Calculated properties

When the Cl_O-v_O associate in alpha-aluminium oxide (charge 0, spin 1/2, about C1 symmetry, nucleus: O with 4 Al at 1.82 to 2.01 Å, 2.62 Å from the atom with the most spin) is calculated with HSE06 hybrid DFT, the Np↑ − Np↓ in the atom's PAW sphere is 0.034 electrons.
We ran HSE06 hybrid DFT on the point defect Nᵢ in gallium mononitride (GaN) (charge 0, spin 1/2, about Cs symmetry, nucleus: N with 1 N at 1.34 Å and 2 Ga at 1.89 Å, part of the defect, 1.34 Å from the atom with the most spin) and found that its Np↑ − Np↓ in the atom's PAW sphere is 0.137 electrons.
When the Sn_Si-Hᵢ associate in quartz (silicon(IV) oxide) (P3₂21) (charge 0, spin 1/2, about C1 symmetry, nucleus: O with 1 Si at 1.60 Å and 1 Sn at 2.01 Å, 2.01 Å from the atom with the most spin) is calculated with HSE06 hybrid DFT, the Np↑ − Np↓ in the atom's PAW sphere is 0.108 electrons.
When N on O's site in monoclinic HfO2 (P21/c) (charge 0, spin 1/2, on the O site with 3 Hf at a mean 2.08 Å, about C1 symmetry, nucleus: O with 3 Hf at 2.04 to 2.14 Å, 2.8 Å from the atom with the most spin) is calculated with HSE06 hybrid DFT (remark: this charge is never the stable one), the Np↑ − Np↓ in the atom's PAW sphere is 0.025 electrons.
We ran HSE06 hybrid DFT on Si on Zn's site next to a vacancy of Zn in wurtzite ZnO (P63mc) (charge +2, spin 1, about Cs symmetry, nucleus: O with 3 Zn at 1.88 to 1.92 Å, 3.44 Å from the atom with the most spin) and found that its Np↑ − Np↓ in the atom's PAW sphere is 0.039 electrons.
We ran HSE06 hybrid DFT on N on O's site in Si2N2O (Cmc21) (charge +1, spin 1, about Cs symmetry, nucleus: N with 2 Si at 1.77 Å, part of the defect and with the most spin) (remark: HSE06, which gave the structure, may spread the hole too far) and found that its Np↑ − Np↓ in the atom's PAW sphere is 1.019 electrons.
We ran HSE06 hybrid DFT on interstitial O next to interstitial O in HfZrO4 (Pc) (polar orthorhombic phase, Hf and Zr in alternate (001) planes, charge +1, spin 1/2, about C1 symmetry, nucleus: O with 2 Zr at 2.07 to 2.18 Å and 1 Hf at 2.08 Å, 2.64 Å from the atom with the most spin) (remark: this charge is never the stable one) and found that its Np↑ − Np↓ in the atom's PAW sphere is 0.018 electrons.
When the v_N-Hᵢ associate in β-trisilicon tetranitride (charge -3, spin 1/2, on the N site with 3 Si at a mean 1.74 Å, about Cs symmetry, nucleus: N with 3 Si at 1.68 to 1.96 Å, 1.96 Å from the atom with the most spin, mean of 2 alike) is calculated with HSE06 hybrid DFT, the Np↑ − Np↓ in the atom's PAW sphere is 0.011 electrons.
We ran HSE06 hybrid DFT on the point defect Cu_In in bixbyite indium sesquioxide (charge +1, spin 3/2, on the In site with 6 O at a mean 2.18 Å, about C1 symmetry, nucleus: O with 1 Cu at 2.01 Å and 3 In at 2.17 to 2.23 Å, 2.01 Å from the atom with the most spin, mean of 2 alike) (remark: the ground state is unsure) and found that its Np↑ − Np↓ in the atom's PAW sphere is 0.157 electrons.
We ran HSE06 hybrid DFT on Fe on Ti's site in rutile TiO2 (P42/mnm) (charge -2, spin 2, about D2h symmetry, nucleus: O with 2 Ti at 1.88 Å and 1 Fe at 2.04 Å, 2.04 Å from the atom with the most spin, mean of 2 alike) and found that its Np↑ − Np↓ in the atom's PAW sphere is 0.013 electrons.
We ran HSE06 hybrid DFT on the point defect Sb_Ga in monoclinic indium gallium zinc oxide (InGaZnO₄) (P2/m) (Ga and Zn ordered in rows, charge +1, spin 1/2, about Cs symmetry, nucleus: O with 1 Ga at 1.91 Å, 2 Zn at 2.06 Å and 1 Sb at 2.15 Å, 2.15 Å from the atom with the most spin) (remark: this charge is never the stable one) and found that its Np↑ − Np↓ in the atom's PAW sphere is 0.050 electrons.